Relaxed structures from a DFT study of C on O's site next to Fe on Ga's site in Ga2O3 (C2/m); on the Ga site with 6 O at a mean 2.00 Å and the O site with 3 Ga at a mean 1.87 Å

They can include metastable forms, forms that only their symmetry keeps from distorting, and reference structures, such as a clean host or a free molecule. Many lattices were held, and may come from another functional. Learned potentials proposed many of the starting structures, and made any amorphous part.

A supercell with the defect (1 C, 1 Fe, 67 Ga and 101 O atoms, charge +1, net moment 4 μB), relaxed in HSE06:
170
Lattice="-3.3507 -4.5598 -11.2842 -1.3888 -12.1593 5.641 -10.8679 6.0797 -5.6454" pbc="T T T"
Ga -13.53 1.513 -15.274
O -13.05 -4.571 -13.487
O -13.058 -1.522 -13.499
O -13.073 1.512 -13.503
Ga -10.183 -3.057 -12.956
Ga -10.183 -0.04 -12.961
O -9.19 -4.572 -12.664
O -9.182 -1.547 -12.67
Ga -13.393 -6.084 -12.318
Ga -13.383 -3.046 -12.336
Ga -13.401 -0.005 -12.338
O -5.387 -4.569 -11.657
O -11.517 0 -11.658
O -11.513 -6.092 -11.617
O -11.513 -3.045 -11.649
O -13.559 -7.607 -10.89
O -7.444 -6.086 -10.926
O -13.551 -4.58 -10.904
O -7.44 -3.049 -10.93
O -13.562 -1.519 -10.93
Ga -11.686 1.523 -10.256
Ga -11.676 -10.632 -10.215
Ga -11.688 -7.598 -10.193
Ga -5.554 -6.087 -10.24
Ga -11.677 -4.565 -10.207
Ga -5.558 -3.044 -10.239
Ga -11.679 -1.517 -10.247
O -9.757 1.519 -9.95
O -9.779 -7.604 -9.869
O -3.64 -6.086 -9.932
O -9.767 -4.551 -9.919
O -9.771 -1.523 -9.922
Ga -8.788 -9.13 -9.647
Ga -8.792 -6.075 -9.647
Ga -8.776 -3.036 -9.629
Ga -8.78 -0.015 -9.638
O -12.037 -12.164 -9.092
O -5.898 -7.604 -9.074
O -5.905 -4.571 -9.085
O -12.031 -3.028 -9.082
O -5.897 -1.523 -9.083
O -12.015 0.017 -9.09
O -11.911 3.088 -9.103
O -11.955 -9.111 -9.007
O -11.956 -6.089 -9.001
O -8.302 -12.184 -7.861
O -8.409 -9.118 -7.85
O -8.31 -3.018 -7.857
O -8.329 0.019 -7.862
O -8.414 -6.085 -7.848
Ga -5.435 -13.679 -7.302
Ga -5.412 -10.651 -7.309
Ga -5.398 -7.609 -7.308
Ga -5.438 -4.563 -7.313
Ga -11.578 -3.001 -7.309
Ga -5.456 -1.517 -7.306
Ga -11.573 0.018 -7.311
Ga -11.557 3.057 -7.298
Ga -11.508 -9.159 -7.221
Ga -11.513 -6.041 -7.216
O -4.431 -12.171 -7.012
O -10.558 -10.712 -7.013
O -4.423 -9.133 -7.016
O -4.439 -6.076 -7.021
O -10.565 -4.488 -7.003
O -4.468 -3.039 -7.021
O -10.578 -1.493 -7.02
O -10.581 1.534 -7.026
O -10.557 4.57 -7.045
Ga -8.659 -13.698 -6.7
Ga -8.646 -10.68 -6.702
Fe -8.623 -7.602 -6.672
Ga -8.656 -4.523 -6.696
Ga -2.569 -3.055 -6.721
Ga -8.67 -1.502 -6.697
Ga -8.679 1.527 -6.698
C -10.679 -7.599 -6.3
O -6.773 -13.69 -6.009
O -6.758 -10.651 -6.025
O -12.967 -9.127 -6.004
O -6.725 -7.603 -5.997
O -12.969 -6.067 -5.997
O -6.773 -4.555 -6.018
O -6.788 -1.508 -6.003
O -6.799 1.544 -6.027
O -8.82 -12.173 -5.284
O -8.754 -9.167 -5.28
O -8.759 -6.036 -5.273
O -2.71 -4.554 -5.274
O -8.831 -3.026 -5.274
O -2.789 -1.515 -5.279
O -8.841 0.009 -5.285
O -8.84 3.047 -5.303
O -10.905 -7.598 -4.875
Ga -13.245 -7.594 -4.657
Ga -6.938 -12.165 -4.599
Ga -6.89 -9.126 -4.595
Ga -6.896 -6.073 -4.587
Ga -6.961 -3.039 -4.589
Ga -6.969 0.004 -4.594
Ga -6.947 3.04 -4.608
O -5.038 -15.207 -4.275
O -5.031 -12.158 -4.273
O -5.002 -9.12 -4.271
O -5.01 -6.081 -4.264
O -11.147 -4.553 -4.295
O -5.059 -3.052 -4.263
O -11.164 -1.511 -4.269
O -5.067 0.017 -4.271
O -11.158 1.521 -4.273
Ga -4.06 -13.684 -3.976
Ga -4.033 -10.646 -3.98
Ga -10.079 -9.2 -4.019
Ga -4.017 -7.599 -3.977
Ga -10.08 -5.993 -4.007
Ga -4.042 -4.554 -3.978
Ga -10.173 -3.018 -3.975
Ga -4.12 -1.515 -3.97
Ga -10.171 0.004 -3.975
Ga -10.166 3.038 -3.985
O -7.28 -10.636 -3.444
O -7.273 -7.6 -3.443
O -7.292 -4.564 -3.427
O -7.294 -1.52 -3.428
O -7.304 1.526 -3.445
O -9.763 -9.082 -2.252
O -3.618 -13.677 -2.201
O -3.594 -10.63 -2.205
O -3.573 -7.594 -2.203
O -9.757 -6.103 -2.239
O -3.568 -4.548 -2.209
O -9.708 -3.049 -2.199
O -3.584 -1.523 -2.22
O -3.57 1.503 -2.218
Ga -6.836 -10.628 -1.668
Ga -6.821 -7.592 -1.666
Ga -6.829 -4.558 -1.652
Ga -6.84 -1.526 -1.651
O -5.862 -12.152 -1.375
O -5.84 -9.114 -1.375
O -5.831 -6.073 -1.377
O -11.959 -4.557 -1.373
O -5.843 -3.041 -1.354
Ga -3.963 -12.14 -1.073
Ga -3.921 -6.074 -1.052
Ga -3.927 -3.038 -1.051
Ga -3.928 -0.006 -1.054
Ga -3.932 -9.111 -1.045
Ga -10.052 -7.594 -1.03
Ga -10.056 -4.555 -1.033
O -2.043 -9.116 -0.361
O -8.174 -7.594 -0.381
O -2.038 -6.071 -0.363
O -2.035 -3.033 -0.369
O -8.172 -4.572 -0.35
O -4.106 -10.635 0.373
O -4.09 -7.598 0.361
O -10.214 -6.066 0.364
O -4.09 -4.556 0.36
Ga -2.212 -10.634 1.037
Ga -2.208 -7.599 1.049
Ga -2.2 -4.562 1.047
O -6.432 -9.117 1.367
O -6.417 -6.092 1.36
Ga -5.45 -10.636 1.658
Ga -5.429 -7.609 1.655
O -2.433 -12.197 2.187
O -2.53 -9.129 2.205
O -2.547 -6.078 2.209
Ga -2.076 -12.155 3.99
